Calculated properties

Task: estimate the r²SCAN result for Sr4Nb2O9 (space group C2/c).
Answer: mean electron mass 2.30 electron masses